| formula | space group | case | theory | remark | energy of substitution [eV] |
|---|---|---|---|---|---|
| Rb2SeBr4 | I4/mmm | I_Br defect, site fraction 1/16 | vdW-DF3-opt1 | - | 0.34 |
| Ba4BiSe2 | I4_1/amd | I_Se defect, site fraction 1/8 | PET-OMAD-S (machine-learned potential) | - | 1.26 |
| BaMgLa2O5 | Immm | Sr_Ba defect, site fraction 1/5 | r2SCAN | - | 0.35 |
| SrBi2O6 | P-31m | Ge_Bi defect, site fraction 1/6 | TM | - | -0.83 |
| KAuSe | Cmcm | Hg_Au defect, site fraction 1/8 | optB88-vdW | doubtful: it includes the strain energy of another functional's geometry | 1.00 |
| BaNiCu2 | R-3m | Pd_Cu defect, site fraction 1/16 | vdW-DF2 | doubtful: it includes the strain energy of another functional's geometry | -0.62 |
| stannite Cu2HgSnTe4 | - | Br_Te defect, site fraction 1/16 | PBEsol | - | -0.08 |
| CaTiF6 | Fm-3m | O_F defect, site fraction 1/24 | r2SCAN | - | 4.28 |
| Y3Pd12In | P4/mmm | Ta substituting for Y (site 2 of 2), 1 in 6 | PBEsol | - | 0.77 |
| ScIn2N3 | P-3m1 | Ti substituting for Sc, 1 in 4 | MACE-MPA-0 (machine-learned potential) | - | 1.02 |
| W3VS4Te4 | P3m1 | Se_Te defect (site 2 of 4), site fraction 1/16 | r2SCAN+D3(BJ) | - | -1.01 |
| Pd2Si | Fm-3m | As_Si defect, site fraction 1/8 | PET-OMAD-S (machine-learned potential) | - | 1.27 |
| WC-type ZrTe | - | Cl_Te defect, site fraction 1/18 | LDA | doubtful: it includes the strain energy of another functional's geometry | 0.43 |
| MgV2O4 | I4_1/amd | Ta_Mg defect, site fraction 1/4 | PBEsol | not the ground state; doubtful: the cells may differ in a second way, such as a distortion that only some of them made, so their differences needn't come from the stated change | 3.60 |
| Ti4Ni2O | Fd-3m | Mn_Ni defect, site fraction 1/8 | r2SCAN+rVV10 | - | 0.62 |
| Y8C3NS4 | R-3m | Cl_S defect (site 2 of 2), site fraction 1/8 | PBEsol | doubtful | 0.51 |